With DFT-PBEsol, we obtain for a 2D form of MoSSe (biaxial strain ε_∥ = +1%) (remark: doubtful) an ionisation energy of 5.32 eV.
Calculations on a 2D form of ordered W0.5Mo0.5Se2 (uniaxial ε = +2.4% along the shortest lattice translation) with PW91 yield an ionisation energy of 5.32 eV.
With PBE0@PBE, we obtain for a 2D form of Sb2SnTe4 (uniaxial strain of +3% in the sheet plane, transverse to the shortest primitive vector) an ionisation energy of 5.23 eV.
Calculations on a 2D form of ordered Hf0.75Ti0.25S2 (biaxial strain ε_∥ = -1%) with DFT-PBE yield an ionisation energy of 6.05 eV.